First-principles data

Q: What does DFT (r2SCAN) give for an O atom (bonded to 1 Ga and 3 Zn at 1.90 to 2.06 Å) in InGaZnO4 quenched into the amorphous state at 270 K ps⁻¹ (defect-free, quenched sample 3) (remark: such values missed their lab check; a learned potential made the glass)?
A: The ¹⁷O quadrupole coupling C_Q (eQV_zz/h) is 2.32 MHz and the asymmetry η_Q of the quadrupole coupling tensor is 0.61.